First-principles data

formula; space group; theory; cell volume per atom [Å³ per atom]
Heusler Co2FeGe; Fm-3m; r2SCAN; 11.6